LaCsSi4(110) slab (space group C222_1, #20), 6.7-Å-thick slab by PBE (remark: doubtful) -> mean density of states in a window of roughly ±0.2 eV centred on EF 0.310 states/eV per atom
ScVGe2Si2 (space group Amm2), (010) surface, 3.6 Å film by PBE -> mean density of states in a window of roughly ±0.2 eV centred on EF 0.863 states/eV per atom
Ni2RuSi6(110) slab (space group Immm, #71), 12.7-Å-thick slab by RPBE -> mean density of states in a window of roughly ±0.2 eV centred on EF 0.292 states/eV per atom
ZrHf2CN (space group R3m, #160) by r2SCAN -> mean density of states in a window of roughly ±0.2 eV centred on EF 0.677 states/eV per atom